| crystal | case | functional | remark | result |
|---|---|---|---|---|
| dysprosium-doped TiO2 anatase with interstitial hydrogen (1 Dy in place of Ti and 1 H_int in 8 formula units) | most stable arrangement identified, P1 cell fully relaxed at 0 GPa, ideal anatase axis convention with a ≤ b | GGA-PBEsol | not checked against measurements; includes local shifts around the defects | average Ti polar off-centering along a 0.014 Å; avg. Ti polar shift ∥ b 0.041 Å; average polar displacement of Ti along c 0.039 Å |
| rutile-type TiO2 incorporating 1 Mg on the Ti sublattice and 1 Mg in the interstices per 16 formula units | most stable ordering identified (Cm), optimized at zero stress, undistorted rutile axes labeled so that a ≤ b | GGA-PBEsol | not checked against measurements; the rutile cell can't hold a distortion that may lower it; undoped rutile TiO2 comes out much too soft; includes local shifts around the defects | average Ti polar off-centering along a 0.005 Å; avg. Ti polar shift ∥ b 0.020 Å; average polar displacement of Ti along c 0.000 Å; ionic dipole moment per unit volume from formal charges 3.3 μC/cm2 |
| rutile TiO2 with 1 Al for Ti and 1 Ta for Ti in 8 formula units | lowest arrangement found, stress-free, space group Cm, the ideal rutile cell's axes a ≤ b | GGA-PBEsol | not checked against measurements; undoped rutile TiO2 comes out much too soft; includes local shifts around the defects | average Ti polar off-centering along a 0.024 Å; avg. Ti polar shift ∥ b 0.024 Å; average polar displacement of Ti along c 0.036 Å |
| TiO2 (rutile phase, 8-f.u. supercell, 1 Ti replaced with Ge) | P1 phase, epitaxially strained in the (101) plane to match MoO2, axes of the ideal rutile parent cell | r2SCAN+rVV10 | not checked against measurements; undoped rutile TiO2 comes out much too soft; includes local shifts around the defects | average Ti polar off-centering along a 0.016 Å; avg. Ti polar shift ∥ b 0.028 Å; average polar displacement of Ti along c 0.002 Å |
| SrTiO3 perovskite with 1 W on Ti sites and 1 strontium vacancy per 4 f.u. | lowest-energy configuration found, zero stress, space group P1, pseudocubic axes with a ≤ b ≤ c | DFT-LDA | not checked against measurements; omits the quantum motion that keeps real SrTiO3 non-polar; includes local shifts around the defects | average Ti polar off-centering along a 0.006 Å; avg. Ti polar shift ∥ b 0.030 Å; average polar displacement of Ti along c 0.111 Å |
| perovskite SrTiO3:La,Sc (2 La_Sr + 2 Sc_Ti per 8 f.u.) | a single unstressed quasirandom cell of Cc symmetry, pseudocubic lattice parameters a ≤ b ≤ c | GGA-PBEsol | not checked against measurements; its symmetry isn't settled; omits the quantum motion that keeps real SrTiO3 non-polar; includes local shifts around the defects | average Ti polar off-centering along a 0.061 Å; avg. Ti polar shift ∥ b 0.061 Å; average polar displacement of Ti along c 0.094 Å |
| perovskite-structured BaTiO3 with 1 vacancy on the Ti sublattice and 2 on the O sublattice per 8 f.u. | most stable configuration found, fully relaxed, monoclinic Cm, pseudocubic a ≤ b ≤ c | DFT-LDA | not checked against measurements; includes local shifts around the defects | average Ti polar off-centering along a 0.046 Å; avg. Ti polar shift ∥ b 0.046 Å; average polar displacement of Ti along c 0.053 Å |
| strontium-doped TiO2 anatase (1 Sr in place of titanium and 1 vacant oxygen site in 8 formula units) | most stable arrangement identified, P1 cell fully relaxed at 0 GPa, ideal anatase axis convention with a ≤ b | DFT-LDA | not checked against measurements; the anatase cell is probably only metastable; the anatase cell is partly reconstructed; includes local shifts around the defects | average Ti polar off-centering along a 0.081 Å; avg. Ti polar shift ∥ b 0.107 Å; average polar displacement of Ti along c 0.167 Å; ionic dipole moment per unit volume from formal charges 33.2 μC/cm2 |
| rutile TiO2/GeO2 (001) superlattice | 3 then 3 cation planes per repeat, zero-stress cell, Amm2 (No. 38), axes as in ideal rutile, a ≤ b | r2SCAN+rVV10 | not checked against measurements; undoped rutile TiO2 comes out much too soft | average Ti polar off-centering along a 0.072 Å; avg. Ti polar shift ∥ b 0.072 Å; average polar displacement of Ti along c 0.000 Å |
| rutile TiO2 with 5 Hf for Ti in 8 formula units | one quasi-random cell, stress-free, space group Imm2, the ideal rutile cell's axes a ≤ b | DFT-LDA | not checked against measurements; undoped rutile TiO2 comes out much too soft; includes local shifts around the defects | average Ti polar off-centering along a 0.091 Å; avg. Ti polar shift ∥ b 0.091 Å; average polar displacement of Ti along c 0.000 Å |
| superlattice of alternating (111) layers of perovskite SrTiO3 and BaTiO3 | 1/3 cation-layer stacking, stress-free, R3m symmetry, a_pc ≤ b_pc ≤ c_pc | r2SCAN+rVV10 | not checked against measurements; omits the quantum motion that keeps real SrTiO3 non-polar | average Ti polar off-centering along a 0.092 Å; avg. Ti polar shift ∥ b 0.092 Å; average polar displacement of Ti along c 0.092 Å |
| rutile-phase TiO2 containing 1 Mg in place of Ti and 1 vacant O site per 16 formula units | most stable ordering identified (Cm), optimized at zero stress, undistorted rutile axes labeled so that a ≤ b | r2SCAN+rVV10 | not checked against measurements; undoped rutile TiO2 comes out much too soft; includes local shifts around the defects | average Ti polar off-centering along a 0.020 Å; avg. Ti polar shift ∥ b 0.020 Å; average polar displacement of Ti along c 0.044 Å |
| Zr-doped anatase TiO2 (3 Zr replacing Ti per 8 f.u.) | space group P2, single quasi-random configuration, relaxed stress-free cell, referred to ideal anatase axes with a ≤ b | r2SCAN+rVV10 | not checked against measurements; includes local shifts around the defects | average Ti polar off-centering along a 0.014 Å; avg. Ti polar shift ∥ b 0.014 Å; average polar displacement of Ti along c 0.000 Å |
| lead-doped TiO2 anatase (1 Pb in place of titanium and 1 vacant oxygen site in 12 formula units) | most stable arrangement identified, P1 cell fully relaxed at 0 GPa, ideal anatase axis convention with a ≤ b | r2SCAN+rVV10 | not checked against measurements; the anatase cell is partly reconstructed; includes local shifts around the defects | average Ti polar off-centering along a 0.048 Å; avg. Ti polar shift ∥ b 0.001 Å; average polar displacement of Ti along c 0.045 Å; ionic dipole moment per unit volume from formal charges 11.9 μC/cm2 |
| BaTiO3 (perovskite, 8 f.u. cell, 4 Hf in place of Ti) | a single unstressed quasirandom cell of Cc symmetry, pseudocubic lattice parameters a ≤ b ≤ c | r2SCAN+rVV10 | not checked against measurements; includes local shifts around the defects | average Ti polar off-centering along a 0.071 Å; avg. Ti polar shift ∥ b 0.083 Å; average polar displacement of Ti along c 0.083 Å |
| indium-doped TiO2 anatase (2 In in place of titanium and 1 vacant oxygen site in 12 formula units) | most stable arrangement identified, P1 cell fully relaxed at 0 GPa, ideal anatase axis convention with a ≤ b | GGA-PBEsol | not checked against measurements; includes local shifts around the defects | average Ti polar off-centering along a 0.009 Å; avg. Ti polar shift ∥ b 0.006 Å; average polar displacement of Ti along c 0.014 Å; ionic dipole moment per unit volume from formal charges 2.9 μC/cm2 |
| rutile-phase TiO2 containing 2 Al in place of Ti and 1 vacant O site per 16 formula units | lowest-energy configuration found, (100) film under +1% biaxial strain, space group P1, ideal rutile axes | GGA-PBEsol | not checked against measurements; the rutile cell can't hold a distortion that may lower it; undoped rutile TiO2 comes out much too soft; includes local shifts around the defects | average Ti polar off-centering along a 0.037 Å; avg. Ti polar shift ∥ b 0.039 Å; average polar displacement of Ti along c 0.058 Å |
| rutile-phase TiO2 containing 1 Mg in place of Ti and 1 vacant O site per 8 formula units | lowest-energy configuration found, (101) film coherently strained to IrO2, space group P1, ideal rutile axes | DFT-LDA | not checked against measurements; for one orientation of the dopants; undoped rutile TiO2 comes out much too soft; includes local shifts around the defects | average Ti polar off-centering along a 0.002 Å; avg. Ti polar shift ∥ b 0.005 Å; average polar displacement of Ti along c 0.091 Å |
| SrTiO3 perovskite with 2 Nb on Ti sites and 1 strontium vacancy per 4 f.u. | lowest-energy configuration found, zero stress, space group C2, pseudocubic axes with a ≤ b ≤ c | r2SCAN+rVV10 | not checked against measurements; omits the quantum motion that keeps real SrTiO3 non-polar; includes local shifts around the defects | average Ti polar off-centering along a 0.000 Å; avg. Ti polar shift ∥ b 0.000 Å; average polar displacement of Ti along c 0.099 Å |
| rutile TiO2 with 2 Ga for Ti and 2 Cl for O in 8 formula units | lowest arrangement found, stress-free, space group Cm, the ideal rutile cell's axes a ≤ b | DFT-LDA | not checked against measurements; undoped rutile TiO2 comes out much too soft; includes local shifts around the defects | average Ti polar off-centering along a 0.068 Å; avg. Ti polar shift ∥ b 0.068 Å; average polar displacement of Ti along c 0.051 Å |
| perovskite CaTiO3:La,Al (6 La_Ca + 6 Al_Ti per 8 f.u.) | one quasi-random cell, stress-free, space group Amm2, pseudocubic axes a ≤ b ≤ c | DFT-LDA | not checked against measurements; includes local shifts around the defects | average Ti polar off-centering along a 0.000 Å; avg. Ti polar shift ∥ b 0.057 Å; average polar displacement of Ti along c 0.057 Å; ionic dipole moment per unit volume from formal charges 0.4 μC/cm2 |
| perovskite-structured SrTiO3 with 1 vacancy on the Ti sublattice and 2 on the O sublattice per 8 f.u. | lowest-energy configuration found, zero stress, space group P1, pseudocubic axes with a ≤ b ≤ c | GGA-PBEsol | not checked against measurements; omits the quantum motion that keeps real SrTiO3 non-polar; includes local shifts around the defects | average Ti polar off-centering along a 0.040 Å; avg. Ti polar shift ∥ b 0.065 Å; average polar displacement of Ti along c 0.038 Å |
| (In, V) co-doped rutile TiO2 with 1 In and 1 V on Ti sites in 8 formula units | most stable configuration found, cell and ions fully relaxed, P1 symmetry, ideal rutile axes (a ≤ b) | DFT-LDA | not checked against measurements; undoped rutile TiO2 comes out much too soft; includes local shifts around the defects | average Ti polar off-centering along a 0.007 Å; avg. Ti polar shift ∥ b 0.035 Å; average polar displacement of Ti along c 0.017 Å |
| rutile TiO2/GeO2 (001) superlattice | 3 then 1 cation planes per repeat, zero-stress cell, Amm2 (No. 38), axes as in ideal rutile, a ≤ b | r2SCAN+rVV10 | not checked against measurements; undoped rutile TiO2 comes out much too soft | average Ti polar off-centering along a 0.062 Å; avg. Ti polar shift ∥ b 0.062 Å; average polar displacement of Ti along c 0.000 Å |
| SrTiO3 (perovskite, 8 f.u. cell, 4 Ca in place of Sr) | one quasi-random cell, (110) film clamped to the lattice of SrRuO3, space group P1, pseudocubic axes a ≤ b | r2SCAN+rVV10 | not checked against measurements; the perovskite cell's tilts and polarity may come from its cation order; functionals give different space groups; for one orientation of the dopants; omits the quantum motion that keeps real SrTiO3 non-polar; includes local shifts around the defects | average Ti polar off-centering along a 0.028 Å; avg. Ti polar shift ∥ b 0.155 Å; average polar displacement of Ti along c 0.020 Å |
| perovskite SrTiO3 with 1 Zn for Ti and 1 O vacancy in 4 formula units | lowest arrangement found, stress-free, space group Cm, pseudocubic axes a ≤ b ≤ c | GGA-PBEsol | not checked against measurements; omits the quantum motion that keeps real SrTiO3 non-polar; includes local shifts around the defects | average Ti polar off-centering along a 0.041 Å; avg. Ti polar shift ∥ b 0.000 Å; average polar displacement of Ti along c 0.162 Å |
| (Be, F) co-doped rutile TiO2 with 1 Be replacing Ti and 2 F replacing O in 16 formula units | most stable configuration found, cell and ions fully relaxed, P1 symmetry, ideal rutile axes (a ≤ b) | DFT-LDA | not checked against measurements; the rutile cell is partly reconstructed; the rutile cell can't hold a distortion that may lower it; undoped rutile TiO2 comes out much too soft; includes local shifts around the defects | average Ti polar off-centering along a 0.033 Å; avg. Ti polar shift ∥ b 0.004 Å; average polar displacement of Ti along c 0.010 Å; ionic dipole moment per unit volume from formal charges 12.3 μC/cm2 |
| rutile TiO2 with 2 La for Ti and 1 W for Ti in 8 formula units | lowest arrangement found, stress-free, space group P1, the ideal rutile cell's axes a ≤ b | r2SCAN+rVV10 | not checked against measurements; the rutile cell is partly reconstructed; undoped rutile TiO2 comes out much too soft; includes local shifts around the defects | average Ti polar off-centering along a 0.055 Å; avg. Ti polar shift ∥ b 0.074 Å; average polar displacement of Ti along c 0.239 Å; ionic dipole moment per unit volume from formal charges 31.3 μC/cm2 |
| perovskite SrTiO3 with 5 Hf for Ti in 8 formula units | one quasi-random cell, stress-free, space group P1, pseudocubic axes a ≤ b ≤ c | GGA-PBEsol | not checked against measurements; omits the quantum motion that keeps real SrTiO3 non-polar; includes local shifts around the defects | average Ti polar off-centering along a 0.085 Å; avg. Ti polar shift ∥ b 0.003 Å; average polar displacement of Ti along c 0.080 Å |
| rutile TiO2/SnO2 (110) superlattice | alternating 1 and 1 cation layers, stress-free, space group Pm, axes of the ideal rutile cell with a ≤ b | DFT-LDA | not checked against measurements; undoped rutile TiO2 comes out much too soft | average Ti polar off-centering along a 0.125 Å; avg. Ti polar shift ∥ b 0.125 Å; average polar displacement of Ti along c 0.043 Å |
| anatase-type TiO2 with Ti-site co-doping by 2 Ga and 1 Mo per 8 formula units | lowest-energy configuration found, zero stress, space group Cm, ideal anatase axes with a ≤ b | GGA-PBEsol | not checked against measurements; includes local shifts around the defects | average Ti polar off-centering along a 0.000 Å; avg. Ti polar shift ∥ b 0.006 Å; average polar displacement of Ti along c 0.024 Å; ionic dipole moment per unit volume from formal charges 2.1 μC/cm2 |
| perovskite CaTiO3 with 1 Hf for Ti in 8 formula units | stress-free, space group P1, pseudocubic axes a ≤ b ≤ c | DFT-LDA | not checked against measurements; functionals disagree on how polar it is; includes local shifts around the defects | average Ti polar off-centering along a 0.001 Å; avg. Ti polar shift ∥ b 0.018 Å; average polar displacement of Ti along c 0.026 Å |